When Mn-substituted SiGe (F-43m, Ge-site dopant fraction 6.25%, dopant concentration 1.5×10²¹ cm⁻³) (ordered alloy supercell, periodic charge-neutral doping, pristine r2SCAN lattice constants, SOC not included) is calculated with HSE06 on r²SCAN geometries (remark: not checked against measurements; its carriers are neither clearly free nor bound), the CBM shift upon doping, with host-core alignment is 0.067 eV, the unfolded spectral weight of the conduction band minimum is 82 % and the Mn share of the CB edge is 13 %.